First-principles data

- amorphous WO3 with 4.1 OH per nm² (a model of tungsten's native oxide), carrying the product of O-H* + Mo(NMe2)4 → O-Mo(NMe2)3* + HNMe2, H2 adsorbed, 1.46 nm² cell, gas at 10 Pa: transition-state theory on HSE06-D3(BJ)//r²SCAN+rVV10 (remark: not checked against measurements; one patch of a glass that a learned potential made; the precursor's own reaction is doubtful) log10 of the equilibrium fractional coverage by the intact molecule at 250 °C, ignoring reactions -7.2
- Pt(111) (clean surface), reaction C4H7O* + H2O → butanal + OH* at a full inhibitor layer of butanal (bound by butanal → C4H7O* + ½ H2; 5.4 per nm²), 1.67 nm² cell: r²SCAN+rVV10 Bader partial charge on the reacting Pt atom in the transition-state structure 0.02 e, Bader partial charge on the reacting C atom in the transition-state structure 0.94 e, Bader partial charge on the reacting O atom in the transition-state structure -1.04 e, Bader partial charge on the reacting H atom in the transition-state structure 0.16 e
- W(110) (clean surface), MoCl5 adsorbed on a full inhibitor layer of acetone (bound by acetone → C3H5O* + ½ H2; 4.7 per nm²), less one molecule per cell,, 1.48 nm² cell: transition-state theory on rev-vdW-DF2//r²SCAN+rVV10 (remark: not checked against measurements; the inhibitors move aside, over an unknown barrier; with estimated vibrations) molecular desorption activation energy from the local Arrhenius slope at 400 °C 2.48 eV, log10(k$_{des}$/s⁻¹) for molecular desorption at 250 °C -5.3, log10(k$_{des}$/s⁻¹) for molecular desorption at 400 °C 0.1, log10(k$_{des}$/s⁻¹) for molecular desorption at 550 °C 3.5
- hydroxylated m-ZrO$_2$($\bar{1}$11) with 4.5 bridging OH/nm², reaction Si(nPr)(OMe)3 → Si(nPr)(OMe)2* + OMe* (with one of the surface's OH pulled off it and onto the Si; Si(nPr)(OMe)3 = trimethoxy(propyl)silane), 1.33 nm² cell, gas at 10 Pa: transition-state theory on ωB97M-V//r²SCAN+rVV10 (remark: r2SCAN+rVV10 missed its lab check on sticking probabilities; a higher saddle may lie on the way; includes a rearrangement of the surface; with estimated vibrations) lg(k/s⁻¹) for the reaction starting from the adsorbed state, 250 °C 7.1
- bare Mo(110), reaction Mo(cht)(CO)3 → Mo(cht)(CO)2* + CO* (Mo(cht)(CO)3 = tricarbonyl(cycloheptatriene)molybdenum) at a full inhibitor layer of acetic acid (bound by AcOH → C2H3O* + O* + ½ H2; 3.9 per nm²), less one molecule per cell,, 1.54 nm² cell: optB88-vdW//r²SCAN+rVV10 (remark: not checked against measurements) ΔE$_{rxn}$ (separated reactants → adsorbed products) -1.50 eV
- surface-hydroxylated ($\bar{1}$11)-oriented monoclinic HfO$_2$ carrying 2.3 terminally bound and 2.3 bridged OH per nm², reaction [C4H9S]* + HfCl4 → Cl* + [C4H9S]HfCl3* at a full inhibitor layer of butanethiol (bound by BuSH + OH* → C4H9S* + H2O; 3.8 per nm²), 1.31 nm² cell: r²SCAN+rVV10 (remark: not checked against measurements) reaction energy from the separated reactants to the separated products 0.45 eV
- bare Co(0001), trimethoxy(propyl)silane adsorbed, 1.47 nm² cell, gas at 10 Pa: transition-state theory on r²SCAN+rVV10 log10 of the equilibrium fractional coverage by the intact molecule at 250 °C, ignoring reactions -1.9
- unpassivated (111)-oriented CoSi$_2$ with a terminal Si-Co-Si trilayer, reaction MoO2Cl2 → MoO2Cl* + Cl* at a full inhibitor layer of (dimethylamino)trimethylsilane (bound by SiMe3(NMe2) → SiC5H14N* + H*; 2.7 per nm²), 1.10 nm² cell: optB88-vdW//r²SCAN+rVV10 (remark: not checked against measurements; the inhibitors move aside, over an unknown barrier) ΔE$_{rxn}$ (separated reactants → adsorbed products) -1.43 eV
- wurtzite CoO(0001) with 5.7 bridging OH per nm² (a model of cobalt's native oxide), bis(acetylacetonato)dicarbonylruthenium adsorbed, 1.40 nm² cell: r²SCAN+rVV10 (remark: a lower, reacted state exists) Δμ per cell on adsorption (positive for positive end outward) 0.36 e Å, ΔE$_{ZPE}$ of adsorption 0.01 eV, molar entropy of adsorption (harmonic) at 250 °C and 1 bar -210 J/(mol K)
- Cu(111) (clean surface), tricarbonyl(trimethylenemethane)ruthenium adsorbed on a full inhibitor layer of butyltrihydroxysilane (bound by Si(nBu)(OH)3 → SiC4H11O3* + ½ H2; 5.4 per nm²), less one molecule per cell,, 1.48 nm² cell: rev-vdW-DF2//r²SCAN+rVV10 (remark: not checked against measurements; the reference layer relaxed to a lower form) adsorption energy of the intact molecule, negative when bound -0.33 eV
- uncovered cubic TaN(100) in a distorted form, reaction Hf(OiPr)4 → C12H27HfO4* + H* (by C-H scission, on the surface's metal atoms; Hf(OiPr)4 = tetraisopropoxohafnium), 1.54 nm² cell, gas at 10 Pa: transition-state theory on rev-vdW-DF2//r²SCAN+rVV10 (remark: this method missed its lab check on sticking probabilities; a structure isn't fully relaxed; its electronic state is in doubt; the ideal slab's distortion is peculiar to this cell) log10 of net reaction events per site per second at 150 °C, disregarding competing reactions 0.9, log10 of net reaction events per site per second at 250 °C, disregarding competing reactions 3.1, log10 of net reaction events per site per second at 350 °C, disregarding competing reactions 3.9, log10 of net reaction events per site per second at 450 °C, disregarding competing reactions 4.0
- non-crystalline RuO$_2$ skin on Ru(0001) carrying 3.8 OH groups per nm² (native oxide of ruthenium, modelled), reaction [C5H7O2]* + Ru(tmm)(CO)3 → [C5H7O2]Ru(tmm)(CO)2* + CO (Ru(tmm)(CO)3 = tricarbonyl(trimethylenemethane)ruthenium) at a full inhibitor layer of acetylacetone (enol) (bound by Hacac + OH* → C5H7O2* + H2O; 2.5 per nm²), 1.57 nm² cell: r²SCAN+rVV10 (remark: one patch of a glass that a learned potential made) Bader partial charge on the reacting O atom in the transition-state structure -1.23 e, Bader partial charge on the reacting Ru atom in the transition-state structure 0.89 e, Bader partial charge on the reacting C atom in the transition-state structure 1.14 e